Simulation summary

[TM] ZrTaRu2 (space group Fm-3m): formation energy from the elements = -0.5 eV/atom
[SCAN] Cs₂AlCl₅ (space group No. 123): formation energy from the elements = -2.1 eV/atom
[r²SCAN+SOC] Ti₆MoSn (space group No. 200): formation energy from the elements = -0.1 eV/atom
[SCAN+rVV10] Mg2AsP3 (space group C2): formation energy from the elements = -0.4 eV/atom
[LDA] AsS₅F (space group No. 1) (remark: doubtful: it includes the strain energy of another functional's geometry): formation energy from the elements = -0.4 eV/atom
[HSE06] PtNiGe2Si2 (space group R-3m): formation energy from the elements = -0.3 eV/atom
[r2SCAN] Ba2AuAs (space group R-3m): formation energy from the elements = -1.1 eV/atom
[PET-OMat-S (machine-learned potential)] PbSnSeS (space group No. 25): formation energy from the elements = -0.5 eV/atom
[r2SCAN] ZrTiPd (space group No. 123): formation energy from the elements = -0.5 eV/atom
[HSE06] W3Si4 (space group I4/mmm): formation energy from the elements = -0.3 eV/atom
[LDA] LaZrSi₃ (space group No. 194): formation energy from the elements = -0.7 eV/atom
[MACE-MPA-0 (machine-learned potential)] NaAgS (space group No. 187): formation energy from the elements = -0.5 eV/atom
[HSE06] lithium borocarbide (LiBC) (space group No. 187): formation energy from the elements = -0.4 eV/atom
[rVV10] LuClI₂ (space group No. 11): formation energy from the elements = -1.9 eV/atom
[AM05] BaWS₄ (space group No. 88) (remark: doubtful: it includes the strain energy of another functional's geometry): formation energy from the elements = -0.9 eV/atom
[rVV10] ordered HgGaS₁.₅Se₀.₅ (space group No. 8): formation energy from the elements = -0.3 eV/atom
[PBEsol] SrGa2S4 (space group I422): formation energy from the elements = -1.2 eV/atom
[r²SCAN+rVV10] LiNiTe2 (space group R-3m): formation energy from the elements = -0.4 eV/atom
[optB88-vdW] MgHgZnS₃ (space group No. 25) (remark: doubtful: it includes the strain energy of another functional's geometry): formation energy from the elements = -0.9 eV/atom
[optB86b-vdW] Hf₂ZrTaSi₂ (space group No. 42): formation energy from the elements = -0.7 eV/atom
[r²SCAN-L] HgAsP (space group No. 160): formation energy from the elements = 0.0 eV/atom
[PET-OMAD-S (machine-learned potential)] Hf₂ZrTi₃Nb₃Ga₃ (space group No. 35): formation energy from the elements = -0.3 eV/atom
[optPBE-vdW] zirconium monosilicide (ZrSi) (space group No. 225): formation energy from the elements = -0.7 eV/atom [experiment: ZrSi (orthorhombic): formation enthalpy -35.4 kcal/mol]
[HSE06] ordered Cs₀.₅Li₀.₅AgBr₂ (space group No. 23): formation energy from the elements = -1.2 eV/atom